Simulation summary

LDA predicts that the (100) surface of Zr6MoAg [C2/m] (7.0 Å film) (remark: doubtful: it includes the strain energy of another functional's geometry) has a γ_surf of 1.85 J/m^2.
HISS gives a ZrNiGe(001) slab [Pnma, orthorhombic] (14.6-Å-thick slab) (remark: doubtful: it includes the strain energy of another functional's geometry) a γ_surf of 2.73 J/m^2.
HSE12s gives a Mo2CoNiSi2(11-20) slab [R3m, rhombohedral] (3.9-Å-thick slab) (remark: doubtful: it includes the strain energy of another functional's geometry) a γ_surf of 2.13 J/m^2.
BEEF-vdW predicts that a Mg2Cd3Se2Te3(010) slab [Cm, monoclinic] (8.9-Å-thick slab) (remark: doubtful: it includes the strain energy of another functional's geometry) has a γ_surf of 0.32 J/m^2.
r2SCAN+D3(BJ)-ATM predicts that the (100) surface of BaCaCdSb2 [Cmc21] (4.7 Å film) (remark: doubtful: it includes the strain energy of another functional's geometry) has a γ_surf of 0.80 J/m^2.
LDA predicts that an Au3Sn2(010) slab [Fdd2, orthorhombic] (3.5-Å-thick slab) (remark: doubtful: it includes the strain energy of another functional's geometry) has a γ_surf of 1.08 J/m^2.
HSE06 predicts that the (010) surface of Mg2Rh3Si [Cmmm] (6.3 Å film) (remark: doubtful: it includes the strain energy of another functional's geometry) has a γ_surf of 1.90 J/m^2.
r2SCAN+rVV10 predicts that an Y3IrNi2Al3(10-10) slab [P-62m, hexagonal] (12.1-Å-thick slab) has a γ_surf of 1.75 J/m^2.
PET-MAD-S 1.6 (machine-learned potential) predicts that a Sc4InBiN2(11-20) slab [P-6m2, hexagonal] (4.9-Å-thick slab) has a γ_surf of 1.29 J/m^2.
LDA predicts that a MgY2S3(110) slab [I4/mmm, tetragonal] (10.7-Å-thick slab) (remark: doubtful: it includes the strain energy of another functional's geometry) has a γ_surf of 0.80 J/m^2.
r2SCAN+SOC gives an Au8AgZn6(0001) slab [R-3, rhombohedral] (10.6-Å-thick slab) (remark: doubtful: it includes the strain energy of another functional's geometry) a γ_surf of 0.81 J/m^2.
PBEsol predicts that a MgYRh(10-10) slab [P-62m, hexagonal] (6.3-Å-thick slab) has a γ_surf of 1.31 J/m^2.
LDA gives the (100) surface of SrPdAgSi2 [I-4m2] (4.3 Å film) (remark: doubtful: it includes the strain energy of another functional's geometry) a γ_surf of 1.10 J/m^2.
HSE12s gives a Hf2Mo2C3(001) slab [C2/m, monoclinic] (15.6-Å-thick slab) (remark: doubtful: it includes the strain energy of another functional's geometry) a γ_surf of 2.45 J/m^2.
HISS predicts that a La6RhCo2(11-20) slab [P-31m, trigonal] (10.4-Å-thick slab) (remark: doubtful: it includes the strain energy of another functional's geometry) has a γ_surf of 0.84 J/m^2.
vdW-DF-C09 predicts that a CsRb4Br5(110) slab [I4/mmm, tetragonal] (13.9-Å-thick slab) (remark: doubtful: it includes the strain energy of another functional's geometry) has a γ_surf of 0.19 J/m^2.